Relaxed structures from a DFT study of Ge on Al's site at the Sb core of the 90° Shockley partial in AlSb (F-43m)

They can include metastable forms and reference structures, such as a clean host or a free molecule. Learned potentials proposed many of the starting structures, and made any amorphous part.

The defect in the dipole's cell (Al287GeSb288, charge +1), relaxed in r2SCAN:
576
Lattice="21.3824 -21.4636 0.0156 23.9224 21.4636 -0.0279 0 0 17.4789" pbc="T T T"
Al 24.747 -17.429 0.012
Sb 24.635 -14.754 0.009
Al 19.6 -13.851 0.011
Al 27.121 -13.814 0.005
Sb 11.954 -11.189 0.018
Sb 19.562 -11.171 0.009
Sb 27.091 -11.151 0.005
Al 22.089 -10.281 0.009
Sb 22.122 -7.603 0.012
Sb 29.623 -7.613 0.006
Al 32.134 -6.754 0.022
Al 9.374 -6.678 0.015
Al 17.092 -6.699 0.004
Al 24.645 -6.707 0.01
Sb 32.195 -4.079 0.014
Sb 9.281 -3.995 0.017
Sb 17.22 -4.02 0.002
Sb 24.763 -4.027 0.014
Al 4.178 -3.124 0.008
Al 19.787 -3.132 0.008
Al 27.29 -3.131 0.009
Sb 20.151 -0.47 0.006
Sb 27.602 -0.446 0.009
Al 1.24 0.456 0.012
Al 22.677 0.463 -0.005
Sb 23.02 3.125 0.007
Sb 30.656 3.107 0.005
Sb 38.591 3.085 0.002
Sb 15.628 3.262 0
Al 25.554 4.042 0.008
Al 41.114 4.039 -0.017
Al 18.125 4.08 0.007
Sb 33.315 6.623 0.026
Sb 18.2 6.734 0.01
Sb 25.683 6.715 0.006
Al 20.702 7.615 0.004
Al 28.22 7.598 0.009
Al 35.864 7.562 -0.006
Sb 13.214 10.256 -0.013
Sb 20.727 10.281 0.004
Sb 28.266 10.279 0.001
Al 15.72 11.117 0.027
Al 23.23 11.186 -0.005
Al 30.8 11.169 0.011
Sb 23.191 13.861 -0.013
Sb 30.774 13.857 -0.007
Al 18.188 14.67 -0.015
Al 25.701 14.757 -0.014
Al 20.555 18.311 -0.025
Sb 3.796 -0.455 0.08
Al 8.656 0.447 0.07
Al 33.305 3.909 0.073
Sb 15.697 13.775 0.065
Al 34.714 -3.286 0.187
Al 15.098 0.673 0.309
Sb 35.23 -0.671 0.669
Al 12.722 0.667 1.424
Sb 37.873 -0.664 1.913
Sb 13.319 -3.899 2.026
Al 13.26 -6.608 2.119
Sb 31.289 -0.48 2.126
Al 42.816 0.477 2.146
Sb 11.936 3.174 2.066
Al 7.063 4.085 2.142
Al 9.473 7.637 2.126
Sb 18.492 -18.322 2.185
Al 21.004 -17.418 2.192
Sb 20.874 -14.746 2.192
Sb 28.364 -14.72 2.173
Al 15.754 -13.891 2.192
Al 23.386 -13.853 2.192
Sb 15.748 -11.189 2.188
Sb 23.343 -11.179 2.191
Sb 30.828 -11.175 2.172
Al 33.348 -10.357 2.184
Al 18.29 -10.284 2.196
Al 25.852 -10.276 2.194
Al 10.694 -10.243 2.207
Sb 33.339 -7.71 2.187
Sb 18.329 -7.595 2.205
Sb 25.878 -7.604 2.193
Sb 10.708 -7.528 2.196
Al 20.872 -6.709 2.2
Al 28.391 -6.726 2.188
Sb 5.495 -4.001 2.201
Sb 21 -4.028 2.209
Sb 28.481 -4.048 2.191
Al 38.262 -3.302 2.174
Al 30.988 -3.178 2.179
Al 8.02 -3.053 2.239
Al 15.962 -3.078 2.166
Al 23.543 -3.12 2.199
Sb 23.85 -0.449 2.2
Al 5.101 0.464 2.245
Al 19.026 0.45 2.221
Al 26.387 0.491 2.197
Sb 4.606 3.117 2.18
Sb 19.291 3.119 2.194
Sb 26.806 3.142 2.197
Al 37.191 3.894 2.183
Al 21.801 4.029 2.197
Al 29.384 4 2.219
Al 14.383 4.153 2.159
Sb 37.132 6.611 2.173
Sb 21.924 6.702 2.191
Sb 29.499 6.688 2.188
Sb 14.449 6.793 2.19
Al 16.964 7.605 2.196
Al 24.436 7.615 2.192
Al 32.059 7.552 2.222
Sb 16.976 10.259 2.206
Sb 24.482 10.293 2.184
Sb 32.09 10.262 2.194
Al 19.472 11.157 2.189
Al 27.004 11.191 2.184
Sb 19.435 13.824 2.184
Sb 26.981 13.872 2.175
Al 21.926 14.738 2.175
Al 29.506 14.779 2.18
Sb 21.81 17.411 2.159
Al 24.297 18.326 2.158
Sb 23.954 21 2.165
Al 35.835 -6.862 2.289
Sb 16.524 -0.453 2.264
Sb 34.537 3.034 2.313
Sb 35.799 -4.21 2.4
Sb 7.703 -0.379 2.409
Al 33.774 0.46 2.589
Sb 12.769 -0.409 3.961
Al 38.917 0.453 4.205
Sb 14.506 -7.525 4.34
Sb 32.082 -4.245 4.349
Al 12.154 -3.014 4.267
Sb 41.504 -0.462 4.26
Al 30.066 0.475 4.284
Sb 15.553 3.119 4.323
Sb 38.568 3.111 4.348
Al 41.111 4.029 4.335
Al 10.736 4.127 4.276
Sb 10.72 6.78 4.301
Sb 25.57 17.42 4.344
Al 20.553 18.333 4.334
Sb 22.258 -18.334 4.377
Al 24.755 -17.427 4.38
Sb 17.068 -14.757 4.371
Sb 24.629 -14.758 4.377
Al 19.598 -13.86 4.374
Al 27.127 -13.86 4.373
Sb 11.959 -11.19 4.384
Sb 19.565 -11.181 4.375
Sb 27.077 -11.195 4.374
Al 22.091 -10.288 4.376
Al 29.58 -10.325 4.362
Al 14.487 -10.237 4.363
Sb 29.574 -7.671 4.373
Sb 22.129 -7.611 4.377
Al 32.092 -6.885 4.366
Al 17.069 -6.665 4.387
Al 24.648 -6.706 4.377
Al 9.453 -6.557 4.386
Sb 39.489 -4.103 4.386
Sb 17.164 -3.975 4.399
Sb 24.77 -4.03 4.378
Sb 9.48 -3.822 4.389
Al 4.153 -3.137 4.376
Al 19.753 -3.113 4.391
Al 27.29 -3.13 4.376
Sb 3.794 -0.464 4.376
Sb 27.568 -0.455 4.369
Al 15.271 0.439 4.426
Al 1.265 0.465 4.354
Al 22.671 0.462 4.42
Sb 23.028 3.126 4.383
Sb 30.658 3.099 4.409
Sb 8.242 3.256 4.357
Al 18.057 4.01 4.373
Al 25.561 4.047 4.385
Sb 33.32 6.637 4.435
Sb 18.17 6.681 4.378
Sb 25.696 6.724 4.375
Al 13.214 7.647 4.37
Al 20.676 7.583 4.374
Al 28.235 7.615 4.372
Al 35.872 7.561 4.368
Sb 13.208 10.293 4.375
Sb 20.714 10.254 4.369
Sb 28.29 10.305 4.364
Al 15.729 11.106 4.397
Al 23.217 11.17 4.369
Al 30.828 11.216 4.37
Sb 15.716 13.753 4.432
Sb 23.183 13.845 4.36
Sb 30.839 13.923 4.358
Al 18.188 14.691 4.375
Al 25.691 14.745 4.357
Sb 20.119 -0.449 4.463
Al 33.29 3.933 4.499
Al 34.511 -3.308 4.571
Al 8.812 0.667 4.676
Sb 33.995 -0.684 5.081
Al 11.184 0.662 5.798
Sb 31.354 -0.667 6.313
Sb 37.917 -0.511 6.44
Sb 11.912 3.171 6.444
Sb 15.771 -11.154 6.544
Sb 30.831 -11.177 6.547
Al 13.257 -6.607 6.546
Sb 13.312 -3.896 6.538
Al 30.958 -3.299 6.533
Al 38.225 -3.194 6.545
Al 42.781 0.461 6.455
Al 14.403 4.049 6.516
Sb 14.434 6.713 6.538
Sb 37.194 6.699 6.549
Al 9.481 7.629 6.502
Sb 19.444 13.799 6.545
Sb 26.972 13.855 6.541
Al 21.926 14.744 6.54
Al 29.496 14.753 6.538
Sb 21.811 17.423 6.521
Al 24.301 18.336 6.527
Sb 23.961 21.013 6.502
Sb 18.467 -18.334 6.551
Al 20.987 -17.431 6.56
Sb 20.862 -14.756 6.563
Sb 28.363 -14.713 6.573
Al 23.377 -13.864 6.564
Al 15.799 -13.843 6.557
Sb 23.333 -11.189 6.564
Al 18.309 -10.271 6.558
Al 25.842 -10.291 6.558
Al 33.339 -10.323 6.574
Al 10.696 -10.244 6.569
Sb 33.331 -7.672 6.579
Sb 18.348 -7.59 6.555
Sb 25.862 -7.621 6.564
Sb 10.708 -7.53 6.567
Al 35.841 -6.853 6.622
Al 28.375 -6.758 6.561
Al 20.889 -6.705 6.562
Sb 28.444 -4.093 6.565
Sb 5.472 -4.032 6.552
Sb 21.02 -4.029 6.561
Al 7.988 -3.079 6.556
Al 23.563 -3.119 6.567
Al 15.923 -3.048 6.608
Sb 23.917 -0.454 6.582
Al 4.91 0.463 6.595
Al 18.825 0.454 6.638
Al 26.442 0.484 6.577
Sb 4.603 3.132 6.554
Sb 19.264 3.109 6.564
Sb 26.811 3.145 6.569
Al 21.787 4.018 6.564
Al 29.374 4.035 6.569
Al 37.281 4.014 6.568
Al 7.071 4.093 6.57
Sb 21.917 6.695 6.56
Sb 29.49 6.715 6.564
Al 16.943 7.577 6.562
Al 24.434 7.605 6.56
Al 32.042 7.595 6.591
Sb 16.969 10.235 6.577
Sb 24.479 10.282 6.554
Sb 32.085 10.292 6.563
Al 19.47 11.134 6.553
Al 27.002 11.175 6.551
Sb 35.809 -4.201 6.683
Sb 7.407 -0.452 6.66
Sb 34.741 3.084 6.68
Sb 16.213 -0.375 6.777
Al 35.48 0.494 6.953
Sb 11.156 -0.436 8.324
Al 11.806 -3.044 8.63
Al 39.153 0.442 8.587
Al 30.358 0.455 8.64
Al 10.746 4.111 8.64
Sb 22.25 -18.337 8.746
Sb 24.635 -14.754 8.749
Sb 17.072 -14.746 8.746
Al 27.121 -13.814 8.745
Sb 19.564 -11.169 8.75
Sb 27.091 -11.151 8.745
Al 14.499 -10.265 8.735
Al 22.091 -10.278 8.749
Al 29.603 -10.28 8.732
Sb 14.54 -7.57 8.709
Sb 29.623 -7.612 8.747
Al 17.096 -6.695 8.745
Sb 39.486 -4.133 8.701
Sb 17.224 -4.017 8.743
Al 4.179 -3.124 8.748
Sb 27.764 -0.453 8.687
Sb 41.661 -0.47 8.674
Sb 8.302 3.131 8.727
Sb 23.025 3.125 8.75
Sb 30.698 3.114 8.718
Sb 38.59 3.085 8.739
Sb 15.622 3.264 8.74
Al 41.113 4.038 8.722
Al 18.121 4.081 8.748
Sb 25.687 6.714 8.748
Sb 10.711 6.762 8.685
Al 13.217 7.609 8.721
Al 20.7 7.617 8.745
Al 35.873 7.577 8.735
Sb 13.211 10.26 8.728
Sb 20.726 10.282 8.744
Sb 28.267 10.282 8.742
Al 23.229 11.188 8.737
Sb 23.191 13.863 8.728
Sb 30.775 13.861 8.734
Al 18.188 14.669 8.72
Al 25.702 14.758 8.727
Sb 25.587 17.435 8.714
Al 20.554 18.312 8.707
Al 24.747 -17.429 8.753
Al 19.601 -13.85 8.75
Sb 11.96 -11.177 8.758
Sb 22.128 -7.599 8.753
Al 32.135 -6.75 8.762
Al 9.376 -6.675 8.755
Al 24.652 -6.7 8.752
Sb 32.194 -4.074 8.758
Sb 9.283 -3.992 8.758
Sb 24.785 -4.019 8.754
Al 19.792 -3.129 8.752
Al 27.314 -3.114 8.751
Sb 3.798 -0.455 8.82
Sb 20.16 -0.467 8.753
Al 1.24 0.456 8.752
Al 8.659 0.452 8.815
Al 22.693 0.46 8.75
Al 25.562 4.039 8.754
Al 33.306 3.951 8.813
Sb 18.198 6.735 8.75
Sb 33.328 6.653 8.765
Al 28.224 7.601 8.753
Al 15.721 11.109 8.759
Al 30.801 11.173 8.752
Sb 15.7 13.764 8.79
Al 34.72 -3.291 8.92
Al 15.097 0.674 9.044
Sb 35.26 -0.678 9.392
Al 12.716 0.668 10.18
Sb 37.886 -0.671 10.648
Sb 13.32 -3.899 10.767
Sb 11.932 3.176 10.808
Sb 18.489 -18.323 10.925
Al 21.002 -17.418 10.932
Sb 20.874 -14.745 10.931
Sb 28.363 -14.718 10.914
Al 15.757 -13.888 10.932
Al 23.386 -13.851 10.932
Sb 15.753 -11.185 10.927
Sb 23.346 -11.176 10.931
Sb 30.827 -11.172 10.914
Al 18.293 -10.28 10.937
Al 25.854 -10.271 10.934
Al 33.344 -10.35 10.926
Al 10.696 -10.24 10.947
Sb 33.333 -7.702 10.933
Sb 18.336 -7.59 10.945
Sb 25.886 -7.599 10.933
Sb 10.709 -7.526 10.937
Al 20.88 -6.703 10.94
Al 28.399 -6.712 10.93
Al 13.262 -6.607 10.86
Sb 5.495 -4 10.942
Sb 21.017 -4.022 10.948
Sb 28.508 -4.035 10.934
Al 38.272 -3.311 10.906
Al 31.023 -3.163 10.947
Al 15.961 -3.079 10.906
Al 23.563 -3.112 10.938
Sb 31.362 -0.488 10.898
Sb 23.928 -0.446 10.928
Al 26.5 0.463 10.891
Al 42.804 0.476 10.878
Sb 4.607 3.118 10.921
Sb 19.29 3.123 10.935
Sb 26.839 3.129 10.924
Al 37.187 3.898 10.92
Al 21.802 4.031 10.935
Al 29.418 3.996 10.932
Al 7.063 4.087 10.884
Al 14.38 4.155 10.901
Sb 37.138 6.616 10.911
Sb 21.924 6.704 10.931
Sb 29.507 6.685 10.928
Sb 14.447 6.795 10.929
Al 9.472 7.64 10.868
Al 16.962 7.607 10.936
Al 24.438 7.616 10.931
Sb 16.973 10.261 10.946
Sb 24.483 10.293 10.925
Sb 32.092 10.268 10.935
Al 19.47 11.159 10.928
Al 27.005 11.189 10.926
Sb 19.432 13.827 10.921
Sb 26.981 13.872 10.916
Al 21.923 14.74 10.913
Al 29.506 14.779 10.921
Sb 21.805 17.414 10.896
Al 24.294 18.327 10.896
Sb 23.945 21 10.9
Al 35.841 -6.888 11.015
Al 8.021 -3.052 10.98
Sb 16.519 -0.451 11.005
Al 5.101 0.464 10.986
Al 19.024 0.454 10.959
Sb 34.542 3.046 11.038
Al 32.063 7.56 10.963
Sb 35.823 -4.247 11.108
Sb 7.705 -0.377 11.151
Al 33.842 0.455 11.317
Sb 12.773 -0.413 12.71
Al 12.153 -3.017 13.009
Sb 41.501 -0.462 13
Al 38.911 0.45 12.953
Al 10.735 4.129 13.02
Sb 10.719 6.781 13.041
Sb 22.257 -18.333 13.116
Al 24.754 -17.425 13.12
Sb 17.068 -14.758 13.111
Sb 24.63 -14.756 13.117
Al 19.598 -13.859 13.115
Al 27.127 -13.855 13.114
Sb 11.961 -11.19 13.124
Sb 19.568 -11.18 13.115
Sb 27.08 -11.189 13.115
Al 22.094 -10.285 13.116
Al 29.582 -10.312 13.104
Al 14.488 -10.236 13.103
Sb 29.58 -7.656 13.117
Sb 22.136 -7.607 13.117
Sb 14.508 -7.525 13.08
Al 32.096 -6.86 13.119
Al 17.071 -6.663 13.125
Al 24.656 -6.699 13.117
Al 9.452 -6.557 13.127
Sb 32.114 -4.22 13.115
Sb 39.488 -4.104 13.128
Sb 17.168 -3.973 13.137
Sb 24.79 -4.024 13.117
Sb 9.479 -3.822 13.13
Al 4.15 -3.136 13.115
Al 19.758 -3.111 13.125
Al 27.314 -3.119 13.12
Sb 3.787 -0.464 13.112
Sb 27.645 -0.452 13.112
Al 30.177 0.44 13.093
Al 1.258 0.465 13.089
Al 22.699 0.458 13.132
Sb 15.552 3.12 13.063
Sb 23.036 3.124 13.116
Sb 30.671 3.09 13.14
Sb 38.562 3.109 13.087
Sb 8.242 3.256 13.098
Al 18.056 4.014 13.112
Al 25.575 4.037 13.104
Al 41.105 4.027 13.075
Sb 18.168 6.685 13.119
Sb 25.701 6.716 13.109
Al 13.214 7.649 13.11
Al 20.675 7.585 13.113
Al 28.241 7.606 13.109
Al 35.874 7.56 13.106
Sb 13.207 10.295 13.114
Sb 20.712 10.256 13.108
Sb 28.292 10.298 13.106
Al 15.729 11.107 13.14
Al 23.215 11.171 13.108
Al 30.828 11.215 13.111
Sb 23.179 13.847 13.099
Sb 30.839 13.922 13.099
Al 18.187 14.69 13.115
Al 25.688 14.745 13.096
Sb 25.566 17.421 13.083
Al 20.551 18.333 13.074
Sb 20.136 -0.448 13.192
Al 15.272 0.441 13.17
Al 33.294 3.927 13.233
Sb 33.326 6.633 13.172
Sb 15.714 13.753 13.175
Al 34.573 -3.33 13.277
Al 8.814 0.668 13.42
Sb 34.189 -0.718 13.704
Al 11.184 0.661 14.541
Sb 31.561 -0.583 15.141
Sb 37.953 -0.511 15.21
Al 42.778 0.46 15.196
Sb 11.912 3.171 15.184
Al 9.48 7.63 15.241
Sb 23.959 21.014 15.242
Sb 18.465 -18.334 15.291
Al 20.985 -17.43 15.299
Sb 20.864 -14.755 15.303
Sb 28.364 -14.713 15.313
Al 23.379 -13.86 15.304
Al 15.796 -13.848 15.296
Sb 15.769 -11.158 15.283
Sb 23.339 -11.184 15.304
Sb 30.832 -11.175 15.286
Al 18.307 -10.273 15.297
Al 25.848 -10.279 15.297
Al 33.341 -10.323 15.314
Al 10.695 -10.248 15.308
Sb 33.335 -7.673 15.321
Sb 18.347 -7.592 15.294
Sb 25.877 -7.606 15.304
Sb 10.707 -7.534 15.307
Al 20.887 -6.706 15.299
Al 28.39 -6.725 15.304
Al 13.257 -6.609 15.285
Sb 28.486 -4.052 15.311
Sb 5.47 -4.033 15.291
Sb 21.019 -4.03 15.296
Sb 13.312 -3.898 15.279
Al 31 -3.202 15.284
Al 38.233 -3.194 15.294
Al 7.985 -3.078 15.296
Al 23.562 -3.122 15.298
Al 15.924 -3.046 15.344
Sb 23.917 -0.457 15.312
Al 4.905 0.461 15.332
Al 26.441 0.489 15.281
Sb 4.602 3.132 15.293
Sb 19.267 3.109 15.3
Sb 26.807 3.145 15.303
Al 14.405 4.048 15.257
Al 21.79 4.016 15.295
Al 29.371 4.017 15.289
Al 37.271 4.003 15.309
Al 7.07 4.093 15.31
Sb 14.435 6.713 15.276
Sb 21.918 6.693 15.296
Sb 29.493 6.701 15.307
Sb 37.19 6.69 15.289
Al 16.942 7.58 15.304
Al 24.435 7.601 15.292
Al 32.044 7.584 15.328
Sb 16.967 10.24 15.322
Sb 24.479 10.279 15.29
Sb 32.085 10.284 15.303
Al 19.468 11.135 15.294
Al 27.001 11.173 15.288
Sb 19.442 13.8 15.287
Sb 26.97 13.854 15.279
Al 21.923 14.745 15.281
Al 29.494 14.752 15.278
Sb 21.808 17.424 15.263
Al 24.298 18.337 15.267
Al 35.845 -6.85 15.371
Sb 35.818 -4.201 15.433
Sb 7.399 -0.452 15.396
Al 18.83 0.453 15.365
Sb 34.735 3.054 15.414
Sb 16.219 -0.374 15.516
Al 35.499 0.468 15.676
Sb 11.148 -0.438 17.06
Ge 30.232 0.424 17.334
Al 39.172 0.447 17.349
Sb 14.536 -7.576 17.448
Al 11.802 -3.043 17.368
Sb 41.674 -0.471 17.425
Al 10.746 4.11 17.38
Sb 10.712 6.761 17.423
Sb 22.25 -18.338 17.485
Sb 17.071 -14.746 17.486
Al 14.494 -10.272 17.473
Al 29.602 -10.28 17.47
Sb 39.485 -4.132 17.453
Sb 8.303 3.128 17.465
Al 13.219 7.606 17.46
Sb 25.587 17.434 17.452
